First-principles data

With Meep, on r2SCAN, we obtain for Au5Sr2Zn5 (No. 47) a wire-grid extinction ratio at 248 nm of 19.3 dB and a wire-grid transmittance at 248 nm of 42 %.